Compound, Space group, Case, Method, Maximum persistent local magnetic moment along one axis in the paramagnetic state (DMFT) [Bohr magnetons], Largest equal-time local moment ⟨m_z²⟩^(1/2) from dynamical mean-field theory (DMFT) [Bohr magnetons]
perovskite LuNiO3, "Pnma, No. 62", "double counting: following, kelvin: 300", "r2SCAN+DMFT at 300 K, paramagnetic", 1.60, 1.74